Computed values

Within rev-vdW-DF2//r²SCAN+rVV10, the etch step *MoO2 + *Cl → MoO2Cl(g) (the Mo is an adatom, and takes Cl from the terrace) on Mo(110) with its terrace covered by 3.6 Cl per nm² (1.12 nm² supercell) (remark: not checked against measurements; a higher saddle may lie on the way; the open-shell product is less sure) is found to have an overall barrier (largest rise from any state to a later one, desorption included) of 5.71 eV.
A Zn atom (bonded to 4 O; to 5 O without the defect; 3.73 Å from the defect) at an O vacancy holding two H (charge +2; as one H on metal and a hydroxyl; the missing O was bonded to 2 In and 1 Ga; nearest metals Ga at 1.8 Å, In at 2.3 Å, In at 2.4 Å, Ga at 3.2 Å and In at 3.4 Å) in amorphous InGaZnO$_4$ with a low mass density of 5.24 g cm⁻³ was studied in DFT (r2SCAN) (remark: such values missed their lab check; a learned potential made the glass), where its quadrupole coupling C_Q of ⁶⁷Zn equals 16.6 MHz and its field-gradient asymmetry η equals 0.66.
Within r²SCAN+rVV10 on rescaled rev-vdW-DF2 geometries, C substituting for one Ni atom 5.2 Å beneath the (100) surface of ferromagnetic Ni (C moves off-site on relaxation) (remark: the same calculation in rev-vdW-DF2 missed its lab check on pure metals) is found to have a substitution energy (C taken from gaseous CH4 minus 2 H2, Ni returned to ferromagnetic solid Ni) of 3.56 eV.
Within transition-state theory on r²SCAN+rVV10, the reaction O-H* + Mo(PhEt)2 → O-Mo(PhEt)(PhEt·H)* (Mo(PhEt)2 = bis(ethylbenzene)molybdenum) at a full inhibitor layer of acetic acid (bound by AcOH + OH* → C2H3O2* + H2O; 3.4 per nm²), less one molecule per cell, on amorphous SiO$_2$ surface bearing 4.1 OH groups per nm² (lateral cell area 1.45 nm², under 10 Pa of gas) (remark: not checked against measurements; a structure isn't fully relaxed; an unconfirmed saddle; one patch of a glass that a learned potential made; the slab has a lower form; with estimated vibrations) is found to have a log10 of the prefactor of the reaction from the adsorbed state in s⁻¹ (250 °C) of 12.7 and a log10 of the rate constant of the reaction from the adsorbed state in s⁻¹ (250 °C) of -7.2.
CH$_3$CHC(O)CHCHCHC(ads) → CH$_2$CHC(O)CHCHCHC(ads) + H(ads) on the Rh(111) surface was studied in harmonic transition-state theory on rev-vdW-DF2 (remark: this method missed its lab check on barriers), where its log10 of the forward rate constant in s⁻¹ (200 °C) equals 7.0, its log10 of the forward rate constant in s⁻¹ (300 °C) equals 7.9, its log10 of the forward rate constant in s⁻¹ (400 °C) equals 8.6 and its log10 of the backward rate constant in s⁻¹ (300 °C, per site at unit coverages) equals 6.3.
the product complex of the gas-phase reaction Zr(N(CH3)2)4 + SiH3OH → Zr(N(CH3)2)3(OSiH3) + HN(CH3)2 (singlet; second reactant: a molecular model of a lone silanol, in its smallest model; surface modeled: silica) was studied in ωB97M-V//ωB97X-D3(BJ) (remark: not checked against measurements), where its enthalpy at 298 K relative to the separated reactants equals -160.9 kJ/mol.
Within optB88-vdW//rev-vdW-DF2, CHNH$_2$(ads) → CHNH(ads) + H(ads) on the Co(0001) surface (remark: not checked against measurements) is found to have a reaction energy (each species adsorbed separately) of -0.49 eV.
the gas-phase dissociative electron attachment e⁻ + TaHCl4 → TaCl4⁻ + H was studied in r²SCAN-D4//ωB97X-D3(BJ) (remark: not checked against measurements; a ground state's spin is unsure), where its thermochemical threshold energy at 0 K equals 0.79 eV.
Within B2GP-PLYP-D3(BJ)//ωB97X-D3(BJ), gaseous Co(iPr-amd) (name: (N,N'-diisopropylacetamidinato)cobalt) (remark: not checked against measurements; a ground state's spin is unsure; spin-contaminated; an electronic state is unsure) is found to have an anion vertical detachment energy of 0.73 eV.
Within ωB97X-D3(BJ), the transition state of the gas-phase protolysis Ir(EtCp)(chd) + HI → Ir(chd)I + EtCpH (singlet path; EtCpH: 1-ethylcyclopentadiene, chd: 1,3-cyclohexadiene) is found to have a magnitude of the imaginary frequency of 173 cm-1 and a total Hirshfeld charge on the first reactant's atoms of 0.57 e.
the ($\bar{2}$01) twin boundary of monoclinic HfO$_2$ was studied in hybrid DFT (HSE06) (remark: not checked against measurements), where its work of separation equals 1.87 J/m².
The reaction HfCl4 → HfCl3* + Cl* at a full inhibitor layer of acetic acid (bound by AcOH + OH* → C2H3O2* + H2O; 5.7 per nm²), less one molecule per cell, on Co native oxide surface model: wurtzite CoO(0001), 5.7 OH/nm², all bridging (lateral cell area 1.40 nm², under 10 Pa of gas) was studied in transition-state theory on r²SCAN+rVV10 (remark: not checked against measurements; from a constrained structure, not a true saddle; other bonds change too; the product can fall back, so it assumes a further step that takes 1 s; with estimated vibrations), where its log10 of the net rate per site in s⁻¹, ignoring competing reactions (150 °C) equals -2.6, its log10 of the net rate per site in s⁻¹, ignoring competing reactions (250 °C) equals -1.9 and its log10 of the net rate per site in s⁻¹, ignoring competing reactions (350 °C) equals -1.4.